First-principles data

Sc₂Zn₅Al in Amm2, #38 was studied in r2SCAN, where its a-axis resistivity at 300 K equals 21 uOhm cm, its ρb(300 K) equals 26 uOhm cm and its c-axis resistivity at 300 K equals 19 uOhm cm.
Sc₃ZnO in Cmcm, #63 was studied in r2SCAN, where its a-axis resistivity at 300 K equals 25 uOhm cm, its ρb(300 K) equals 250 uOhm cm and its c-axis resistivity at 300 K equals 73 uOhm cm.
Within r2SCAN, Y₃PdAl₃Si₂ in P-62m, #189 is found to have an a-axis resistivity at 300 K of 44 uOhm cm and a c-axis resistivity at 300 K of 63 uOhm cm.
tin sesquiselenide in P-3m1, #164 was studied in r2SCAN, where its a-axis resistivity at 300 K equals 100 uOhm cm and its c-axis resistivity at 300 K equals 180 uOhm cm.
titanium monosilicide in Cmcm, #63 was studied in r2SCAN, where its a-axis resistivity at 300 K equals 17 uOhm cm, its ρb(300 K) equals 19 uOhm cm and its c-axis resistivity at 300 K equals 15 uOhm cm. In experiments on TiSi (Pnma), the resistivity is 63 μΩ cm (298 K). In experiments on TiSi (orthorhombic, Pnma), the resistivity is 63 μΩ cm.
Within r2SCAN, scandium monogermanide in Cmcm, #63 is found to have an a-axis resistivity at 300 K of 63 uOhm cm, a ρb(300 K) of 33 uOhm cm and a c-axis resistivity at 300 K of 11 uOhm cm.
Ba4RhAgZn2 in P-6m2 was studied in r2SCAN, where its a-axis resistivity at 300 K equals 60 uOhm cm and its c-axis resistivity at 300 K equals 61 uOhm cm.
Within PBEsol + SOC, Ta₃W in Immm, #71 is found to have an a-axis resistivity at 300 K of 9.0 uOhm cm, a ρb(300 K) of 12 uOhm cm and a c-axis resistivity at 300 K of 17 uOhm cm.